* tetragonal ordered LiI₀.₅Cl₀.₅ in P4/mmm: PBEsol (remark: doubtful: the cell and its end members may not have kept one structure) energy of mixing from LiCl and LiI in the Fm-3m structure 79.81 meV/atom
* cubic ordered LiI₀.₈₇₅Cl₀.₁₂₅ in Fm3̄m: SevenNet-0 (machine-learned potential) (remark: doubtful: the cell and its end members may not have kept one structure) energy of mixing from LiCl and LiI in the Fm-3m structure 20.58 meV/atom
* cubic ordered LiI₀.₇₅Cl₀.₂₅ in Pm3̄m: r2SCAN (remark: doubtful: the cell and its end members may not have kept one structure) energy of mixing from LiCl and LiI in the Fm-3m structure 55.54 meV/atom